Simulation summary

## interstitial H near the interface of Al2O3 on In0.5Ga0.5As(110), 8.0 Å into the In0.5Ga0.5As from interface 2, the lower (110) face of In0.5Ga0.5As against Al2O3, bonded to 1 As at charge +1, bonded to 1 Ga at charge -1
HSE06 results
remark: one site in one model; one charge is only metastable; its depth differs with its charge; this method missed its lab check
transition level above valence band of In0.5Ga0.5As (+1/0): 1.09 eV
transition level below conduction band of In0.5Ga0.5As (+1/0): -0.57 eV
transition level above valence band of amorphous Al2O3 (+1/0): 4.45 eV
transition level below conduction band of amorphous Al2O3 (+1/0): 0.99 eV
transition level above valence band of In0.5Ga0.5As (+1/-1): 0.67 eV
transition level below conduction band of In0.5Ga0.5As (+1/-1): -0.15 eV